monoclinic InSbO₂F₄ [P2₁/c] / DFT-HSE06 / calculated VBM–CBM gap: 3.10 eV
Al2SbAs [P-4m2] / DFT-HSE06 / calculated lowest direct bandgap: 1.33 eV
rhombohedral RbCrO₂ [R-3m] / DFT-r2SCAN / ρ_calc: 5.43 g/cc / ΔE vs. competing phases: 44 meV/atom / atomization energy per atom: 4.50 eV per atom
tetragonal lutetium arsenate (LuAsO₄) [I4₁/amd], interstitial hydrogen (Hᵢ) / r2SCAN, against HSE06's band edges / position of the defect's donor level below E_CBM: 1.87 eV / energy of the defect's acceptor level (E_VBM = 0): 4.10 eV / depth ΔE of the deepest defect level from the closer of E_c and E_v: 1.87 eV / formation energy of H_i⁺ at the VBM relative to H₂ gas: -2.13 eV